Within rev-vdW-DF2 on r2SCAN+rVV10 geometries, the reaction Ge-S + HCl → Ge-Cl + H-S of one molecule with one Ge-S bond in GeS₂ with an amorphous structure (at one 2.21 Å bond picked as typical, with the attacked Ge bonded to 4 S, and the leaving S to 2 Ge at an angle of 98° to the bond) (remark: barely checked against measurements; a learned potential made the glass; probably about 0.2 eV too low, to judge by coupled cluster on molecules; leaves out any barrier to the bond's final parting) is found to have an energy of the activated complex relative to the free gas and the bare glass of 1.01 eV and an energy barrier relative to the most stable pre-reaction complex at the bond of 0.79 eV.
Within r2SCAN+rVV10, the reaction Si-Si + H2S → Si-SH + H-Si of one molecule with one Si-Si bond in hydrogenated amorphous Si network (H₁₂Si₁₀₈) in which 10% of the atoms are H (at one 2.35 Å bond picked for a low transition state, with the attacked Si bonded to 4 Si, and the leaving Si to 4 Si at angles of 99°, 104° and 119° to the bond) (remark: barely checked against measurements; a learned potential made the glass; some cells of the glass have a lower form; probably about 0.2 eV too low, to judge by coupled cluster on molecules; the highest of 2 saddles) is found to have an energy of the activated complex relative to the free gas and the bare glass of 0.43 eV.